TASK gives an O vacancy near the interface of amorphous Hf0.5Zr0.5O2 on amorphous SiO2 (0.3 Å into the amorphous Hf0.5Zr0.5O2 from interface 1) (remark: one site in one model; a lower structure may be missing; the same calculation in HSE06 missed its lab check) a transition level above valence band of amorphous Hf0.5Zr0.5O2 (+2/0) of 2.99 eV.